Simulation summary

crystal, case, theory, remark, non-dissociative adsorption energy (negative if bound) [eV]
amorphous SiO2 with 4.1 OH/nm², "HfCl4 adsorbed on a full inhibitor layer of benzotriazole (bound by benzotriazole + OH* → C6H4N3* + H2O; 2.1 per nm²), 1.45 nm² cell", HSE06-D3(BJ)//r²SCAN+rVV10, not checked against measurements; one patch of a glass that a learned potential made; the slab has a lower form, -1.18